First-principles data

At the r2SCAN+rVV10 level, GaNaSeS (Fmmm, No. 69) shows a magnetic moment of 0.00 μB per atom.
According to r2SCAN+rVV10, Sr3RuC4N4 (Cm, No. 8) has a magnetic moment of 0.00 μB per atom.
According to r2SCAN, InIr2Mg (Fm-3m, No. 225) has a magnetic moment of 0.00 μB per atom.
At the r2SCAN level, ZrRuRhSn (F-43m) shows a magnetic moment of 0.25 μB per atom.